{"compound": "copper (Cu)", "space_group": "Fm-3m", "system": "complex of an interstitial H atom and a substitutional S_Cu defect, 108-site supercell, 4.00 Å apart, sharing 1 host neighbour, H beside 6 Cu", "method": "r²SCAN", "change in the relaxation volume on pairing [Å³]": 0.0, "largest displacement of a host atom [Å]": 0.05, "Bader charge of H [e]": -0.28, "shortest H-Cu distance [Å]": 1.82, "Bader charge of S [e]": -0.75, "shortest S-Cu distance [Å]": 2.52}
{"compound": "aluminum (Al)", "space_group": "Fm-3m", "system": "pair of off-center substitutional F atoms on Al sites, 108-site supercell, 2.56 Å apart, on lattice sites 2.82 Å apart, sharing no host neighbours, one F beside 2 Al, one F beside 3 Al", "method": "r²SCAN", "change in the relaxation volume on pairing [Å³]": -1.9, "largest displacement of a host atom [Å]": 0.18, "Bader charge of F (the lower of its 2 distinct values) [e]": -1.04, "Bader charge of F (the higher of its 2 distinct values) [e]": -0.98, "shortest F-Al distance (the lower of its 2 distinct values) [Å]": 1.83, "shortest F-Al distance (the higher of its 2 distinct values) [Å]": 1.91}